## Bi3S4 in R-3m, Se-for-S substitution (Se_S) (3-fold site), 1 in 16
HSE06+D3(BJ) results
DOS within ~0.4 eV of EF: 0.281 states/eV per atom

## NiPt2Sc4Zn in R-3m, Ta-for-Sc substitution (Ta_Sc) (14-fold site), 1 in 16
r²SCAN+SOC results
DOS within ~0.4 eV of EF: 0.622 states/eV per atom